diamond cubic silicon [Fd-3m], point defect Co_{Si}, charge -1, spin 1, about Cs symmetry, nucleus: Si with 4 Si at 2.33 to 2.36 Å, 3.89 Å from the atom with the most spin, mean of 4 alike | hybrid DFT (HSE06) | Voronoi spin population of the atom 0.017 electrons | integrated s spin density inside the atomic PAW sphere 0.002 electrons | l = 1 component of the spin population in the atom's PAW sphere 0.004 electrons | d-orbital spin population in the atom's PAW sphere 0.001 electrons